Computed values

According to LAK on r²SCAN geometries, an O atom (bonded to 1 In, 1 Ga and 1 Zn; 2.89 Å from the defect) at interstitial H (charge +1; as a hydroxyl; nearest metals Ga at 2.3 Å, Ga at 2.4 Å, Zn at 2.6 Å, Zn at 2.6 Å and Ga at 2.9 Å) in non-crystalline InGaZnO$_{4}$ (remark: such values missed their lab check; a learned potential made the glass) has a ¹⁷O QCC (C_Q) of 4.46 MHz.